B1 calcia, substitutional Ce impurity at the Ca site (Ce_Ca), under the most favorable growth conditions for the defect | r2SCAN with HSE06 band edges (remark: further charges may be stable) | defect formation enthalpy with the Fermi energy at midgap -1.28 eV
Ca₆FeN₅(112̄2) surface (space group P6₃/mcm), top layer N (out of Ca₂N), then N, a half-occupied layer of Fe, Ca, 2 Ca, 2 Ca (out of Ca₂N) and N | r2SCAN | mean of the two principal surface stresses (tension positive) 0.4 N/m
CsErZnSe₃ (space group Cmcm), Er-on-Cs antisite defect (Er_Cs) | HSE06 (remark: further charges may be stable; 4f levels left out) | (+2/0) defect level above the top of the valence band 2.24 eV | (+2/0) defect level below the bottom of the conduction band 0.81 eV | (0/-1) defect level above the top of the valence band 2.54 eV | (0/-1) defect level below the bottom of the conduction band 0.50 eV | (-1/-2) defect level above the top of the valence band 2.82 eV | (-1/-2) defect level below the bottom of the conduction band 0.22 eV
Mn₅Co(110) surface (space group Cmmm), top layer Mn, then Mn, Mn, Mn and Co | r2SCAN | workfunction 4.00 eV
Ca5Zn3 (space group I4/mcm), (101) surface, ending in half a plane of Ca over Ca and Zn | r2SCAN | mean of the two principal surface stresses (tension positive) 0.6 N/m
cubic perovskite barium tin oxide, diffusion of interstitial Ba, ion charge: 2, path: the easiest | HSE06 on a learned potential's paths | E_mig 0.70 eV
C (space group Fd-3m), B on C's site next to Sn on C's site | HSE06 | (+1/0) defect level above the top of the valence band 1.27 eV | (+1/0) defect level below the bottom of the conduction band 4.03 eV | (0/-1) defect level above the top of the valence band 2.44 eV | (0/-1) defect level below the bottom of the conduction band 2.87 eV
GdH3 (space group P63/mmc), (10-10) surface, ending in half a plane of H over GdH2 | r2SCAN | mean of the two principal surface stresses (tension positive) 1.3 N/m
tantalum digermanide (TaGe₂) (space group P6₂22), dilute-limit P incorporation | r2SCAN (remark: it replaces Ge; with a chemical potential of 0.0 eV for the replaced atom) | enthalpy of solution from the pure element -0.26 eV
KTb₂CuS₄(001) surface (space group Cmcm), top layer a half-occupied layer of KCuS, then S | r2SCAN (remark: 4f levels left out) | energy of filled surface states above the top of the valence band 0.47 eV | mean of the two principal surface stresses (tension positive) 0.1 N/m
NaRhZrO4 (space group Imma), Na vacancy, in the growth that favours it most | r2SCAN with HSE06 band edges (remark: further charges may be stable) | defect formation enthalpy with the Fermi energy at midgap 0.71 eV
Fe2CoGa (space group F-43m), (111) surface, ending in Fe over Ga | r2SCAN | workfunction 3.94 eV